First-principles data

C15 Al2Ca; revPBE; formation energy: -0.3 eV/atom; vs experiment: formation enthalpy = -100 kJ/mol
ZnIn2Te4 in I-4; RPBE; formation energy: -0.4 eV/atom